{"formula": "amorphous InGaZnO4 with 6.9 OH per nm²", "case": "band of the rock of CH2 bonded to C and N (mixed with the rock of CH3 bonded to C; the lower in wavenumber of 2 such; 2 modes per cell) at the reacting site before the step O-SiH2(NEt2)* + H2O → O-SiH2(OH)* + HNEt2 (earlier: SiH2(NEt2)2 binds at O-H and loses NEt2 as HNEt2), 1.2 nm² cell", "xc": "r2SCAN+rVV10", "remark": "such values missed their lab check in r2SCAN+rVV10; one small patch, and a learned potential made the glass", "harmonic wavenumber (intensity-weighted mean) [cm-1]": 805, "harmonic wavenumber with D in place of H [cm-1]": 598}